Computed values

Within ωB97M-V//ωB97X-D3(BJ), the protonolysis reaction ScBr2Cl(g) + HCl(g) → ScBrCl2(g) + HBr(g) (remark: this method missed its lab check on transition metals' reaction enthalpies) is found to have a reaction enthalpy at 298 K of -0.1 kJ/mol, a Gibbs energy of reaction at 100 °C and 1 bar of -1.1 kJ/mol, a Gibbs energy of reaction at 200 °C and 1 bar of -1.5 kJ/mol, a Gibbs energy of reaction at 300 °C and 1 bar of -1.9 kJ/mol and a Gibbs energy of reaction at 400 °C and 1 bar of -2.3 kJ/mol.
Within PBE0-D3(BJ)//ωB97X-D3(BJ), the protolysis reaction IrF6(g) + (CH3)2NNH2(g) → Ir(CH3N(CH3)NH)F5(g) + HF(g) (remark: the same calculation in ωB97M-V missed its lab check on transition metals' reaction enthalpies; spin-contaminated; strong spin-orbit coupling is left out) is found to have a reaction enthalpy at 298 K of -246.5 kJ/mol.
gas-phase ligand exchange between WHF5 and BH3 to form WH2F4 and BH2F was studied in CCSD(T)//ωB97X-D3(BJ) (remark: not checked against measurements), where its reaction enthalpy at 298 K equals -63.5 kJ/mol.
the gas-phase ligand exchange GeH4 + Al(C2H5)3 → GeH3CH2CH3 + AlH(C2H5)2 was studied in PBE0-D3(BJ)//ωB97X-D3(BJ) (remark: not checked against measurements), where its reaction enthalpy at 298 K equals 8.7 kJ/mol.
Within ωB97M-V//ωB97X-D3(BJ), the gas-phase silylation Pt(acac)2 + SiH2Cl2 → Pt(SiHCl2)(acac) + Hacac (Hacac: acetylacetone (enol), acac: acetylacetonate) (remark: not checked against measurements; an atom bridges the metal and another atom in the product) is found to have a reaction enthalpy at 298 K of 45.5 kJ/mol, a Gibbs energy of reaction at 100 °C and 1 bar of 29.7 kJ/mol, a Gibbs energy of reaction at 200 °C and 1 bar of 25.4 kJ/mol, a Gibbs energy of reaction at 300 °C and 1 bar of 21.2 kJ/mol and a Gibbs energy of reaction at 400 °C and 1 bar of 17.0 kJ/mol.
Within r2SCAN-D4//ωB97X-D3(BJ), the gas-phase oxidative addition Ir(acac)(cod) + N2H4 → Ir(acac)(NH2)2(cod) (acac: acetylacetonate, cod: 1,5-cyclooctadiene) (remark: the same calculation in ωB97M-V missed its lab check on transition metals' reaction enthalpies) is found to have a reaction enthalpy at 298 K of -53.4 kJ/mol.
gas-phase ligand exchange between Si(OCH3)4 and AlCl3 to form SiCl(OCH3)3 and Al(CH3O)Cl2 was studied in PW6B95-D3(BJ)//ωB97X-D3(BJ) (remark: not checked against measurements), where its reaction enthalpy at 298 K equals 23.9 kJ/mol.
the protolysis reaction YCl3(g) + (CH3)2NNH2(g) → Y(CH3N(CH3)NH)Cl2(g) + HCl(g) was studied in PW6B95-D3(BJ)//ωB97X-D3(BJ) (remark: the same calculation in ωB97M-V missed its lab check on transition metals' reaction enthalpies), where its reaction enthalpy at 298 K equals 39.6 kJ/mol.
Within ωB97M-V//ωB97X-D3(BJ), gas-phase ligand exchange between CrO2Cl2 and AlI3 to form CrO2ClI and AlClI2 (remark: not checked against measurements) is found to have a reaction enthalpy at 298 K of -21.5 kJ/mol, a Gibbs energy of reaction at 100 °C and 1 bar of -28.6 kJ/mol, a Gibbs energy of reaction at 200 °C and 1 bar of -30.6 kJ/mol, a Gibbs energy of reaction at 300 °C and 1 bar of -32.7 kJ/mol and a Gibbs energy of reaction at 400 °C and 1 bar of -34.9 kJ/mol.
the gas-phase oxidative addition Ru(chd)(CO)2 + HF → RuH(chd)F(CO)2 (chd: 1,3-cyclohexadiene) was studied in r2SCAN-D4//ωB97X-D3(BJ) (remark: the same calculation in ωB97M-V missed its lab check on transition metals' reaction enthalpies), where its reaction enthalpy at 298 K equals -44.6 kJ/mol.
Within ωB97M-V//ωB97X-D3(BJ), gas-phase ligand exchange between Zr(CH3)2Cl2 and Al(CH3)3 to form Zr(CH3)3Cl and Al(CH3)2Cl (remark: not checked against measurements) is found to have a reaction enthalpy at 298 K of 35.3 kJ/mol, a Gibbs energy of reaction at 100 °C and 1 bar of 30.7 kJ/mol, a Gibbs energy of reaction at 200 °C and 1 bar of 29.3 kJ/mol, a Gibbs energy of reaction at 300 °C and 1 bar of 27.8 kJ/mol and a Gibbs energy of reaction at 400 °C and 1 bar of 26.3 kJ/mol.
Within PBE0-D3(BJ)//ωB97X-D3(BJ), the gas-phase oxidative addition TaHCp2 + HI → TaH2Cp2I (remark: the same calculation in ωB97M-V missed its lab check on transition metals' reaction enthalpies; strong spin-orbit coupling is left out) is found to have a reaction enthalpy at 298 K of -218.3 kJ/mol.
the protonolysis reaction CoCl2(g) + HCOOH(g) → Co(HCOO)Cl(g) + HCl(g) was studied in ωB97M-V//ωB97X-D3(BJ) (remark: this method missed its lab check on transition metals' reaction enthalpies), where its reaction enthalpy at 298 K equals 3.1 kJ/mol, its Gibbs energy of reaction at 100 °C and 1 bar equals 7.0 kJ/mol, its Gibbs energy of reaction at 200 °C and 1 bar equals 7.8 kJ/mol, its Gibbs energy of reaction at 300 °C and 1 bar equals 8.5 kJ/mol and its Gibbs energy of reaction at 400 °C and 1 bar equals 9.1 kJ/mol.
Within r2SCAN-D4//ωB97X-D3(BJ), the gas-phase Cp protonolysis CpRh(CH2=CHCH=CH2) + CH3SH → Rh(CH2CHCHCH2)(CH3S) + CpH (remark: the same calculation in ωB97M-V missed its lab check on transition metals' reaction enthalpies) is found to have a reaction enthalpy at 298 K of 116.9 kJ/mol.
Within PW6B95-D3(BJ)//ωB97X-D3(BJ), the protolysis reaction TaCl5(g) + CH3C(O)OH(g) → Ta(CH3C(O)O)Cl4(g) + HCl(g) (remark: the same calculation in ωB97M-V missed its lab check on transition metals' reaction enthalpies) is found to have a reaction enthalpy at 298 K of -35.8 kJ/mol.
Within PW6B95-D3(BJ)//ωB97X-D3(BJ), gas-phase ligand exchange between SiHCl3 and SiF4 to form SiCl3F and SiHF3 (remark: not checked against measurements) is found to have a reaction enthalpy at 298 K of 4.5 kJ/mol.